formula & symmetry & case & method & result & observed \\
\hline
hexagonal KLuO$_{2}$ & P6$_{3}$/mmc & - & GGA-PBE & density 6.52 g/cm^3; ΔE vs. competing phases -144 meV atom⁻¹; cohesive energy E$_{c}$ 5.55 eV/atom & - \\
Li2ZrF6 & P-31m & - & GGA-PBE & density 3.49 g/cm^3; ΔE vs. competing phases -18 meV atom⁻¹; cohesive energy E$_{c}$ 5.24 eV/atom & - \\
orthorhombic Cs$_{2}$LiAuS$_{2}$ & Cccm & - & r2SCAN+rVV10 & density 5.03 g/cm^3; ΔE vs. competing phases 21 meV atom⁻¹; cohesive energy E$_{c}$ 3.34 eV/atom & - \\
trigonal BiGeTaO$_{6}$ & P312 & - & r2SCAN+rVV10 & density 8.18 g/cm^3; ΔE vs. competing phases 66 meV atom⁻¹; cohesive energy E$_{c}$ 5.78 eV/atom & - \\
CsCl-type RbI & Pm-3m & - & r²SCAN & density 4.05 g/cm^3; ΔE vs. competing phases 27 meV atom⁻¹; cohesive energy E$_{c}$ 2.70 eV/atom & RbI (Fm-3m): cohesive energy = 2.68 eV per atom; RbI (NaCl type, Fm-3m): density = 3.55 g/cm³ \\
monoclinic Na$_{2}$Tl$_{4}$(CO$_{3}$)$_{3}$ & Cm & - & r²SCAN & density 5.80 g/cm^3 & - \\
orthorhombic EuHfO$_{3}$ & Imma & - & r²SCAN & density 9.27 g/cm^3; ΔE vs. competing phases 6 meV atom⁻¹; cohesive energy E$_{c}$ 7.02 eV/atom & - \\
tetragonal MgSiF$_{6}$ & I4/m & - & r²SCAN & density 2.90 g/cm^3; ΔE vs. competing phases 6 meV atom⁻¹; cohesive energy E$_{c}$ 5.06 eV/atom & - \\
orthorhombic MnTe & Pnma & - & r2SCAN+rVV10 & density 5.09 g/cm^3; cohesive energy E$_{c}$ 3.51 eV/atom & MnTe (P63/mmc): cohesive energy = 585 kJ/mol (heats of formation); MnTe (hexagonal, P63/mmc): density = 6 g/cm³ (298 K) \\
monoclinic Tl$_{2}$HfSnSe$_{4}$ & C2/c & - & r2SCAN+rVV10 & density 7.74 g/cm^3; ΔE vs. competing phases -4 meV atom⁻¹; cohesive energy E$_{c}$ 4.10 eV/atom & - \\
tetragonal K$_{3}$Ni$_{2}$PdF$_{9}$ & P4/mmm & - & r2SCAN+U & density 4.10 g/cm^3; ΔE vs. competing phases 16 meV atom⁻¹ & - \\
tetragonal Ga$_{2}$Se$_{5}$ & I4/m & - & GGA-PBE & density 4.78 g/cm^3; ΔE vs. competing phases 32 meV atom⁻¹; cohesive energy E$_{c}$ 3.01 eV/atom & - \\
orthorhombic RbNbO$_{3}$ & Cmcm & - & r²SCAN & density 3.06 g/cm^3; ΔE vs. competing phases 106 meV atom⁻¹; cohesive energy E$_{c}$ 5.76 eV/atom & - \\
Y3Cu4Si4 & Immm & - & r²SCAN & density 5.71 g/cm^3; cohesive energy E$_{c}$ 4.91 eV/atom; Fermi-level density of states 0.197 per eV per atom & - \\
triclinic SrB$_{4}$O$_{7}$ & P1 & - & GGA-PBE & density 3.02 g/cm^3; cohesive energy E$_{c}$ 6.63 eV/atom & SrB4O7 (orthorhombic, Pmn21): density = 4.01 g/cm³ (single crystal) \\
LaTc2C2 & I4/mmm & no spin & r²SCAN & density 7.69 g/cm^3; cohesive energy E$_{c}$ 6.36 eV/atom; Fermi-level density of states 0.84 per eV per atom & - \\
monoclinic ordered Rb$_{0.5}$K$_{0.5}$Si & C2/c & spin polarisation off & r²SCAN & density 2.26 g/cm^3; cohesive energy E$_{c}$ 2.86 eV/atom & - \\
monoclinic NaAu$_{3}$Se$_{2}$ & C2/m & - & r²SCAN & density 8.39 g/cm^3; ΔE vs. competing phases 23 meV atom⁻¹; cohesive energy E$_{c}$ 3.12 eV/atom & - \\
CuFeSr2As2F2 & Pccm & - & r²SCAN & density 5.48 g/cm^3; cohesive energy E$_{c}$ 4.49 eV/atom & - \\
MgMn3Te4 & Pmma & - & r2SCAN+rVV10 & density 5.90 g/cm^3; ΔE vs. competing phases 15 meV atom⁻¹; cohesive energy E$_{c}$ 3.44 eV/atom & - \\
monoclinic NaYCl$_{4}$ & P2/c & - & r2SCAN+rVV10 & density 2.64 g/cm^3; ΔE vs. competing phases 9 meV atom⁻¹; cohesive energy E$_{c}$ 4.30 eV/atom & - \\
orthorhombic Cs$_{2}$NiO$_{3}$ & Cmcm & - & r2SCAN+U & density 4.93 g/cm^3; ΔE vs. competing phases 92 meV atom⁻¹ & - \\
tetragonal KYF$_{4}$ & P4/mmm & - & r2SCAN+rVV10 & density 3.78 g/cm^3; ΔE vs. competing phases 33 meV atom⁻¹; cohesive energy E$_{c}$ 5.51 eV/atom & KYF4 (trigonal, P31): density = 3.49 g/cm³ (300 K) \\
Pb2GaCl7 & P31m & - & r2SCAN+rVV10 & density 4.07 g/cm^3; ΔE vs. competing phases 72 meV atom⁻¹; cohesive energy E$_{c}$ 3.21 eV/atom & - \\